DFT results

low quartz (SiO2), point defect S_O, total magnetic moment 0 μB for q = +2 and 1 μB for q = +1 by DD-r²SCAN (remark: it has rearranged away from the named sites; the same atoms are lower as another defect; a lower electronic state was found; such values missed their lab check) -> Franck–Condon energy EFC in final charge state +2, from the ground-state geometry of initial charge state +1 2.66 eV, Franck–Condon energy EFC in final charge state +1, from the ground-state geometry of initial charge state +2 4.07 eV
HfSiO4 (I41/amd), vacancy of Si, net spin 1 μB at charge -1 and 2 μB at charge -2, in a metastable form at charge -2 by DD-r²SCAN (remark: one charge is never the lowest (negative U); such values missed their lab check) -> Franck–Condon energy EFC in final charge state -1, from the ground-state geometry of initial charge state -2 1.22 eV, SHR in charge state -1, from the geometry of charge state -2 41, effective phonon energy ħΩ in charge state -1, along the -1/-2 configuration coordinate 24 meV, Franck–Condon energy EFC in final charge state -2, from the ground-state geometry of initial charge state -1 1.08 eV, SHR in charge state -2, from the geometry of charge state -1 39, effective phonon energy ħΩ in charge state -2, along the -1/-2 configuration coordinate 22 meV
beta-Si3N4, point defect V_N, N site type: 3 × Si at mean 1.73 Å, spin polarization 0 μB at q = +3 and 1 μB at q = +2 by DFT (r2SCAN) (remark: one charge is never the lowest (negative U); such values missed their lab check) -> Franck–Condon energy EFC in final charge state +3, from the ground-state geometry of initial charge state +2 1.56 eV, SHR in charge state +3, from the geometry of charge state +2 50, effective phonon energy ħΩ in charge state +3, along the +3/+2 configuration coordinate 28 meV, Franck–Condon energy EFC in final charge state +2, from the ground-state geometry of initial charge state +3 2.01 eV, SHR in charge state +2, from the geometry of charge state +3 53, effective phonon energy ħΩ in charge state +2, along the +3/+2 configuration coordinate 35 meV
monoclinic HfO2 (P21/c), Na on Hf's site, net spin 1 μB at charge 0 and 0 μB at charge -1, in a metastable form at charge -1 by DD-r²SCAN (remark: such values missed their lab check) -> Franck–Condon energy EFC in final charge state 0, from the ground-state geometry of initial charge state -1 1.53 eV, Franck–Condon energy EFC in final charge state -1, from the ground-state geometry of initial charge state 0 1.81 eV
cubic GaAs, point defect V_Ga, total magnetic moment 2 μB for q = -1 and 1 μB for q = -2 by hybrid DFT (HSE06) (remark: from an extrapolated curve; such values missed their lab check) -> Franck–Condon energy EFC in final charge state -1, from the ground-state geometry of initial charge state -2 0.13 eV, SHR in charge state -1, from the geometry of charge state -2 12
bixbyite In2O3 (Ia-3), vacancy of O next to interstitial H, net spin 1 μB at charge +2 and 0 μB at charge +1, in a metastable form at charge +1 by HISS (remark: one charge is never the lowest (negative U); the pair isn't bound at some charges; from an extrapolated curve; such values missed their lab check) -> Franck–Condon energy EFC in final charge state +1, from the ground-state geometry of initial charge state +2 0.51 eV, SHR in charge state +1, from the geometry of charge state +2 19
wurtzite GaN (P63mc), As on N's site next to interstitial H, net spin 1 μB at charge 0 and 0 μB at charge -1, in a metastable form at charge 0 by DD-r²SCAN (remark: one charge is never the lowest (negative U); such values missed their lab check) -> Franck–Condon energy EFC in final charge state 0, from the ground-state geometry of initial charge state -1 0.55 eV, SHR in charge state 0, from the geometry of charge state -1 14, effective phonon energy ħΩ in charge state 0, along the 0/-1 configuration coordinate 34 meV, Franck–Condon energy EFC in final charge state -1, from the ground-state geometry of initial charge state 0 0.94 eV, SHR in charge state -1, from the geometry of charge state 0 19, effective phonon energy ħΩ in charge state -1, along the 0/-1 configuration coordinate 45 meV
4H-SiC, As_Si-V_C complex, hexagonal-site C plus hexagonal-site Si, spin moment 1 μB at q = +2, 0 μB at q = +1 by hybrid DFT (HSE06) (remark: such values missed their lab check) -> Franck–Condon energy EFC in final charge state +2, from the ground-state geometry of initial charge state +1 0.45 eV, SHR in charge state +2, from the geometry of charge state +1 10, effective phonon energy ħΩ in charge state +2, along the +2/+1 configuration coordinate 38 meV, Franck–Condon energy EFC in final charge state +1, from the ground-state geometry of initial charge state +2 0.44 eV, SHR in charge state +1, from the geometry of charge state +2 9.7, effective phonon energy ħΩ in charge state +1, along the +2/+1 configuration coordinate 40 meV
A-La2O3, point defect Zn_La, total magnetic moment 0 μB for q = -1 and 1 μB for q = -2 by HISS (remark: one charge is never the lowest (negative U); such values missed their lab check) -> Franck–Condon energy EFC in final charge state -1, from the ground-state geometry of initial charge state -2 1.72 eV
ZnGaInO4 (P2/m), point defect Os_Ga, cation-ordered structure, total magnetic moment 2 μB for q = +3 and 1 μB for q = +2 by hybrid DFT (HSE06) (remark: such values missed their lab check) -> Franck–Condon energy EFC in final charge state +3, from the ground-state geometry of initial charge state +2 0.94 eV, SHR in charge state +3, from the geometry of charge state +2 26, effective phonon energy ħΩ in charge state +3, along the +3/+2 configuration coordinate 31 meV, Franck–Condon energy EFC in final charge state +2, from the ground-state geometry of initial charge state +3 0.94 eV, SHR in charge state +2, from the geometry of charge state +3 26, effective phonon energy ħΩ in charge state +2, along the +3/+2 configuration coordinate 31 meV
C (Fd-3m), point defect Al_C, total magnetic moment 2 μB for q = +1 and 1 μB for q = 0 by hybrid DFT (HSE06) (remark: from an extrapolated curve; such values missed their lab check) -> Franck–Condon energy EFC in final charge state 0, from the ground-state geometry of initial charge state +1 0.22 eV, SHR in charge state 0, from the geometry of charge state +1 2.0
diamond cubic Si (Fd-3m), As_Si-Se_Si complex, total magnetic moment 0 μB for q = +1 and 1 μB for q = 0 by hybrid DFT (HSE06) (remark: such values missed their lab check) -> Franck–Condon energy EFC in final charge state +1, from the ground-state geometry of initial charge state 0 0.03 eV, SHR in charge state +1, from the geometry of charge state 0 1.7, effective phonon energy ħΩ in charge state +1, along the +1/0 configuration coordinate 20 meV, Franck–Condon energy EFC in final charge state 0, from the ground-state geometry of initial charge state +1 0.03 eV, SHR in charge state 0, from the geometry of charge state +1 1.7, effective phonon energy ħΩ in charge state 0, along the +1/0 configuration coordinate 20 meV
monoclinic Ga2O3, point defect Te_O, O site type: 3 × Ga at mean 1.91 Å, spin polarization 0 μB at q = +4 and 1 μB at q = +3 by DD-r²SCAN (remark: the same atoms are lower as another defect; a lower electronic state was found; one charge is never the lowest (negative U); an unsure charge correction; such values missed their lab check) -> Franck–Condon energy EFC in final charge state +4, from the ground-state geometry of initial charge state +3 2.11 eV
α-Al2O3 (R-3c), Ga on Al's site, net spin 0 μB at charge 0 and 1 μB at charge -1 by HISS (remark: one charge is never the lowest (negative U); such values missed their lab check) -> Franck–Condon energy EFC in final charge state 0, from the ground-state geometry of initial charge state -1 2.23 eV, SHR in charge state 0, from the geometry of charge state -1 38, effective phonon energy ħΩ in charge state 0, along the 0/-1 configuration coordinate 53 meV, effective phonon energy ħΩ in charge state -1, along the 0/-1 configuration coordinate 48 meV, 0 K emission peak width (FWHM) for capture of a VBM hole by the -1 charge state 0.84 eV
zinc blende Si0.5Ge0.5, point defect Pd_Si, ordered alloy, total magnetic moment 0 μB for q = 0 and 1 μB for q = -1 by hybrid DFT (HSE06) (remark: the same atoms are lower as another defect; the spin is unsure; such values missed their lab check) -> Franck–Condon energy EFC in final charge state 0, from the ground-state geometry of initial charge state -1 0.16 eV, SHR in charge state 0, from the geometry of charge state -1 15, effective phonon energy ħΩ in charge state 0, along the 0/-1 configuration coordinate 11 meV, Franck–Condon energy EFC in final charge state -1, from the ground-state geometry of initial charge state 0 0.14 eV, SHR in charge state -1, from the geometry of charge state 0 16, effective phonon energy ħΩ in charge state -1, along the 0/-1 configuration coordinate 9 meV
ordered Hf0.5Zr0.5O2 (Pc), point defect V_O, O position, neighbour shell 2 Hf + 2 Zr averaging 2.19 Å, spin moment 0 μB at q = 0, 1 μB at q = -1, metastable at q = 0 by DFT (r2SCAN) (remark: from an extrapolated curve; such values missed their lab check) -> Franck–Condon energy EFC in final charge state -1, from the ground-state geometry of initial charge state 0 0.67 eV, SHR in charge state -1, from the geometry of charge state 0 17